First-principles data

AlInP2 (P-4m2, tetragonal), Er replacing In by DFT (r2SCAN) → Bader charge of the Er atom in charge state 0 1.77 e